Calculated properties

compound	symmetry	case	theory	result	measured
Cu2CdSiTe4	I-4	-	HSE06	total magnetic moment per atom 0.00 Bohr magnetons per atom	-
Cu2Nb4O11	P1	-	r2SCAN	ΔEf -2.41 eV atom⁻¹	-
Li2HgSiO4	Pnma	-	DD-RSH-CAM with spin-orbit coupling	calculated VBM–CBM gap 4.42 eV	-
Mg5Zn7O12	Pm	-	r2SCAN+rVV10, averaged at 300 K	direction-averaged hole mass 3.95 m0	-
Tb2Te2Se	Pnma	-	r2SCAN+rVV10	crystal density 7.50 g/cm^3; formation energy with respect to competing phases 67 meV per atom	-
BaBPO5	P3221	(10-10) surface	r2SCAN	ionisation energy 6.69 eV	-
TaNbWOs	F-43m	(331) slab	r2SCAN	E_surf 3.35 J m⁻²	-
LiB2	P6/mmm	-	r2SCAN	crystal density 1.79 g/cm^3; E_coh 4.67 eV atom⁻¹; DOS(EF) 0.23 per eV per atom	-
Rh3Ga4	P4/mmm	-	BEEF-vdW	total magnetic moment per atom 0.00 Bohr magnetons per atom	-
CrNb2SiO10	P-4	(001) surface	r2SCAN+rVV10	depth of the valence band maximum below the vacuum level in semilocal DFT 8.70 eV; CBM depth below vacuum (semi-local functional) 7.60 eV	-
Ni5OF8	P-1	-	r2SCAN+U	largest local moment 1.75 Bohr magnetons; net magnetization 0.00 T; energy change from FM to the most stable non-FM ordering -16.2 meV per magnetic atom	-
Na2ScHf2As3S2	I4/mmm	-	r2SCAN	B0 71 GPa	-
Sc6V24C25	C2/m	-	r2SCAN	G-modulus 164 GPa; tensile modulus 392 GPa	-
orthorhombic barium iodide	-	-	HSE06	calculated direct gap Eg^dir 4.43 eV; calculated fundamental gap including spin–orbit effects 4.06 eV; crystal density 4.99 g/cm^3; formation energy with respect to competing phases 8 meV per atom	density = 5.15 g/cm³ (orthorhombic, 298 K)
Ca3CuGa2P3S	R3m	spin polarization neglected	r2SCAN	atomic volume 20.8 Å³/atom	-
SrZr2NbTe2	P4/mmm	-	r2SCAN+rVV10	atomic volume 24.3 Å³/atom	-
W7S30	P1	-	HSE06+D3	total magnetic moment per atom 0.00 Bohr magnetons per atom	-
Al8OsW11O48	P1	-	r2SCAN0	calculated VBM–CBM gap 3.67 eV	-
rocksalt lanthanum monoxide	-	-	r2SCAN+rVV10	B0 139 GPa	-
PtIn	P6/mmm	(0001) slab	the study of adsorption in HSE06+D4 (starting from r2SCAN's structures)	H adsorption energy (HSE06+D4) -0.70 eV	-
SrSc4Ru3Sb	P4/nmm	-	r2SCAN	B0 83 GPa	-
VRu6Ir2	Cmcm	-	r2SCAN	total magnetic moment per atom 0.00 Bohr magnetons per atom	-
Ba3TiO5	P4/ncc	(100) surface	r2SCAN	E_surf 0.67 J m⁻²	-
TaW2Mo2	I4/mmm	(107) slab	r2SCAN	electron work function 4.38 eV	-
Rh15IrAs8	P-42m	(112) slab, slab: large	BEEF-vdW, on RPBE's structures	adsorption energy ΔE_H calculated with the BEEF-vdW functional -0.34 eV; adsorption energy ΔE_S calculated with the BEEF-vdW functional -0.84 eV; BEEF-vdW adsorption energy of H relative to that of S 0.50 eV	-
lanthanum borogermanate stillwellite	P3_1	-	HSE06	calculated direct gap Eg^dir 6.10 eV; calculated fundamental gap including spin–orbit effects 6.09 eV	-
PtTcP8F24	P-43m	-	r2SCAN+rVV10	atomic volume 15.3 Å³/atom	-
LiTmZrSe4	P4_122	elements: metals	r2SCAN+rVV10	lowest antisite pair formation energy 0.13 eV	-
Ti2Ga5Ge	P4/nmm	-	r2SCAN	G-modulus 81 GPa; tensile modulus 195 GPa	-
K3Au4Te4	Pbam	-	r2SCAN	B0 24 GPa	-
ZrNiSi	Pnma	-	r2SCAN	crystal density 6.63 g/cm^3; formation energy with respect to competing phases -36 meV per atom; E_coh 5.94 eV atom⁻¹; DOS(EF) 0.16 per eV per atom	-
BaMoO2F4	P1	-	derived from HSE06, and from the study of self-trapping (r2SCAN, with the carrier's self-interaction removed), with any spin-orbit correction	calculated energy gap, corrected for any spin-orbit coupling, minus the depth of the self-trapped hole (STH) state measured from the VBM 1.99 eV	-